According to LDA (VWN), a neutral Al antisite on the Ru site in B2 ruthenium aluminide (32-atom cell) has a density of states N(E) averaged over approximately E_F ± 0.4 eV of 0.638 states/eV per atom.
At the LDA level, a (100)-oriented surface of monoclinic YSc₄N₅ (C2/m) (18.8 Å film) (remark: doubtful: it includes the strain energy of another functional's geometry) shows a specific surface energy of 3.16 J m-2.
According to PBE, a neutral Sn antisite on the Ge site in monoclinic Si₄GeSn₃ (Cm) (32-atom cell) has a density of states N(E) averaged over approximately E_F ± 0.4 eV of 0.068 states/eV per atom.
According to PBE, monoclinic HfZrWN₃ (C2) has a lattice constant a of 5.478 Å, a cell length b of 9.645 Å, a cell parameter along the c axis of 3.161 Å, a density ρ of 12.07 g/cc, a ⟨d_NN⟩ of 2.199 Å and an average distance from W to its 6 nearest neighbors of 2.256 Å.
According to HSE06@PBE, a (001)-oriented surface of B1 lithium chloride (15.4 Å film) has an electron affinity of 0.90 eV.
According to PBEsol, tetragonal TaWC₂ (P4/mmm) (remark: doubtful: the cell and its end members may not have kept one structure) has an enthalpy of mixing ΔH_mix from the Fm3̄m end members TaC and WC of -3.886 meV per atom.
At the LDA level, a Si atom occupying an In lattice site in monoclinic InGaAl₂O₆ (Cm) (1 in 4) (remark: doubtful: it includes the strain energy of another functional's geometry) shows a ΔE_sub of -1.54 eV.
At the PBE level, Zr substituting for Ta in Ta (Im-3m) (1 in 32) shows a ΔE_sub of 0.51 eV.